Simulation summary

CsCdTlP2 (C2/m) was studied in PET-MAD-S 1.6 (machine-learned potential), where its heat of formation equals -0.25 eV/atom.